Simulation summary

low-cristobalite SiO₂(101) with 4.9 F per nm², ligand transfer F* + AlH(CH3)2 → H* + AlF(CH3)2, which hands H to a top Si atom (originally bonded to 3 O and 1 F), lateral cell area of 1.63 nm² by r2SCAN+rVV10 => length of the newly formed H-Si bond in the product 1.46 Å